DFT results

According to r2SCAN+rVV10, the band of the bend of OH bonded to two Hf (the 4th highest in wavenumber of 7 such; one mode per cell) at the reacting site before the step O-H* + O-Hf(OH)3* → (O)2Hf(OH)2* + H2O (earlier: HfCl4 binds at O-H and loses Cl as HCl, then H2O replaces the grafted group's Cl with OH, releasing HCl (three times)) on HfO2(-111) (monoclinic, hydroxylated, terminal OH 2.3/nm², bridging OH 2.3/nm²) (cell area 1.3 nm²) (remark: not checked against measurements) has an infrared band strength per cell for out-of-plane polarisation of 69 km/mol.
At the DFT-HSE06 level, a vacancy on the Ga site near the interface of Al2SiO5 and GaN (0001) (0.8 Å into the GaN from interface 1, the Ga face, (0001), of GaN against Al2SiO5, at a site bonded to 3 N + 1 O, Fermi level at the VBM of GaN, against α-Ga) (remark: one site in one model; a hybrid's energy for a metal is a doubtful reference; not checked against measurements) shows a formation energy of the +1 charge state of 6.09 eV, a formation energy of the -1 charge state of 8.81 eV, a formation energy of the -2 charge state of 10.68 eV and a formation energy of the -3 charge state of 13.26 eV.
According to DFT-r2SCAN, a substitutional aluminum impurity at the boron site paired with a boron-on-nitrogen antisite (Al_{B}–B_{N}) in hexagonal boron nitride (experimental lattice constants, q = -2) (remark: such values missed their lab check, which had only other elements) has an initial-state shift in B 1s core-electron binding energy (ΔCEBE) from its perfect-crystal value, for a single atom 1.0 Å from the defect center of -6.62 eV, a B 1s core-electron binding energy shift ΔCEBE referenced to defect-free bulk (initial-state model, mean of 2 atoms at a distance of 1.8 Å from the defect centre) of -2.96 eV, an initial-state shift in B 1s core-electron binding energy (ΔCEBE) from its perfect-crystal value, for a single atom 2.2 Å from the defect center of -2.31 eV and a B 1s core-electron binding energy shift ΔCEBE referenced to defect-free bulk (initial-state model, mean of 2 atoms at a distance of 2.9 Å from the defect centre) of -1.83 eV.
At the PBEsol ΔSCF on r2SCAN+rVV10 geometries level, a C atom (in C9H15Pt; bonded to 3 C and Pt) of the adsorbed product of the step Pt(MeCp)Me3 → C9H15Pt* + H* (Pt(MeCp)Me3 dissociates at a C-H bond of the ring's methyl) on bare Pt(111) (coverage 0.94 per nm²) (remark: not checked against measurements; the program warned about the relaxation's electronic state; the product may have lower forms) shows a core-level C 1s binding-energy shift (relative to C bonded to 3 C and Pt in gaseous Pt(MeCp)Me3, after adding the adsorbate-free surface's work function) of -0.12 eV.
At the DFT-PBEsol level, the band of the O-H stretch of weakly hydrogen-bonded OH bonded to Ga and In (one mode per cell) at the reacting site before the step O-Si(SiCl3)Cl2* + H2O → O-Si(SiCl3)Cl(OH)* + HCl (earlier: Si2Cl6 binds at O-H and loses Cl as HCl; SiCl3 = trichlorosilyl) on InGaZnO4 (amorphous, surface OH: 6.9 nm⁻²) (cell area 1.2 nm²) (remark: one small patch, and a learned potential made the glass) shows an avg. bond length (stretching bonds) of 0.982 Å.
According to transition-state theory on PBEsol, a single Al adatom at an A-type step on Al(111) with W in every other edge site (remark: the same calculation in r2SCAN+rVV10 missed its lab check on barriers; the adatom is metastable, as it's lower once it enters or rearranges the surface; probably depends on the cell's size; the added element's arrangement is assumed; only a scale, as the barrier is under 3 kT) has a step-down hop rate per path at 25 °C of 2.8e+12 s⁻¹, a step-down hop rate per path at 100 °C of 2.8e+12 s⁻¹, a step-down hop rate per path at 250 °C of 3e+12 s⁻¹ and a step-down hop rate per path at 400 °C of 3e+12 s⁻¹.
At the TASK level, a Ga dangling bond (backed by three N) after O addition, near the interface of Si3N4 on the polar faces of GaN (in the GaN, 0.6 Å away from interface 1 with Si3N4, gallium face (0001)) (remark: one site in one model; the glass itself may hold the carrier; a lower structure may be missing; the passivant also bonds to other atoms; the defect moves or rebonds away from this site; the same calculation in HSE06 missed its lab check) shows a trap energy E_T − E_V for the +1/-1 transition, with respect to the GaN valence band of 0.31 eV.
At the DFT-r2SCAN level, an O atom (bonded to 1 In and 3 Zn; 3.62 Å from the defect) at an O vacancy (charge 0; the missing O was bonded to 3 In and 2 Zn; nearest metals Zn at 1.6 Å, In at 1.9 Å, In at 2.4 Å, Zn at 2.4 Å and In at 2.7 Å) in amorphous In-Zn oxide (In:Zn = 1:2) (remark: not checked against measurements; a learned potential made the glass; includes a lasting rearrangement of the glass; with the core hole its sign may differ) shows an initial-state ΔBE(O 1s) vs. the O mean in the defect-free film of -0.12 eV and an O 1s BE shift (initial state only, same atom, defective minus pristine) of -0.19 eV.
According to RPBE//rev-vdW-DF2, an adlayer of MoO2 on Mo(321) (1.11 nm² cell) (remark: not checked against measurements; lies above a mixture of thinner and denser layers in rev-vdW-DF2) has a mean adsorption energy per adsorbate at 6.3 per nm² (negative values mean binding) of -5.40 eV.
At the RPBE//rev-vdW-DF2 level, O3* → O2* + O* on Rh(211) precovered with 2.8 CH2CHCH2/nm² (surface cell area 1.07 nm²) (remark: the layer rearranges into a higher form than its reference, and a lower one may exist; no saddle, as the path falls straight to the products) shows a height of the proposed path's energy maximum above the individually adsorbed products of 2.31 eV and a barrier along the proposed path, relative to the gas-phase reactant of -1.56 eV.
According to rev-vdW-DF2 on r2SCAN+rVV10 geometries, one H2O molecule in amorphous phase of LaAlO3 (remark: not checked against measurements; a learned potential made the glass; for the intact gas, which may also react with the glass; in some cells a lower site may be missing, or a structure isn't fully relaxed) has a median over 5 cells of the minimum solution energy (relative to the free gas, negative if bound) of -0.88 eV.
At the r2SCAN+rVV10//rev-vdW-DF2 level, SiH3 on Mo3Si(110) with Si termination and an F precoverage of 17.7 per nm² (surface cell area 1.35 nm²) (remark: the same calculation in rev-vdW-DF2 missed its lab check on clean surfaces; the surface itself rearranges; the layer rearranges into a higher form than its reference, and a lower one may exist) shows a formation energy relative to SiH4(g) and H2(g) of 1.56 eV and a shift in adsorption energy vs. the clean surface (positive if weaker) of 2.87 eV.
According to PBEsol (partly with r2SCAN force constants) + T-matrix and Boltzmann transport, a copper-on-boron substitution in zinc-blende BP (F4̄3m, No. 216) (charge -2, no free-carrier scattering) (remark: the same calculation in r2SCAN missed its lab check on dopants that give free carriers; from a small supercell, whose images affect the defect strongly) has a number density of defects degrading the 300 K lattice thermal conductivity by 10% of 1.3e+18 cm⁻³ and a number density of defects degrading the 300 K lattice thermal conductivity by 50% of 3e+19 cm⁻³.
At the RPBE on r2SCAN geometries level, Sc solute in tetragonal molybdenum disilicide (I4/mmm, tetragonal) (chemical-potential range limited by precipitation of the pure elements or by vacancies forming spontaneously, without other compounds as competing phases) (remark: the same calculation in r2SCAN missed its lab check; may not be converged with the cell's size; this route is in doubt) shows a Q (V_Mo mechanism, equilibrium, Mo-rich, from the most stable site) of 10.40 eV and an activation energy for Mo-vacancy-mediated diffusion at equilibrium under Si-rich conditions, referenced to the most stable site of 7.82 eV.
According to r2SCAN+rVV10, a freestanding Hf0.5Zr0.5O2 membrane with (101) faces and 8 cation layers, derived from the polar oIII polymorph (Pca2_1) (polar axis: c, ordering: alternate Hf and Zr planes, adsorbate loading per face: 3 HF per 37 Å²) (remark: not checked against measurements; includes the effect of the field from its faces' net charge; it may have no barrier to the lower form; only metastable) has an excess stress per surface in the direction of the 5.04 Å cell edge (positive values tensile) of -1.09 N/m, an excess in-plane normal force per unit width per face perpendicular to the 5.04 Å cell edge (positive in tension) of -0.41 N/m and a magnitude of the excess stress σ_xy per face (x along the 5.04 Å cell edge) of 0.46 N/m.
According to DFT-HSE06, a substitutional zinc impurity at the indium site paired with a substitutional zirconium impurity at the indium site (Zn_{In}–Zr_{In}) in cubic indium(III) oxide (energetically preferred configuration in each charge state) (remark: the pair may not be bound; the supercell may bias an open shell's anisotropy; not checked against measurements) has a minimum dE_f/dε over defect orientations for biaxial tensile strain in the (001) plane, q = +2, E_F at the VBM of -22 meV/%, a max. slope of formation energy vs. (001) biaxial tensile strain across orientational variants of the defect, q = +2, E_F = VBM of 71 meV/%, a strain derivative of the defect formation energy for uniaxial stress along [110] (tensile strain positive), charge state +2, E_F at the VBM, minimum over defect orientations of -8 meV/% and a maximum strain derivative of the defect formation energy over orientations, uniaxial tension along [110], charge state +2, Fermi level at the VBM of 35 meV/%.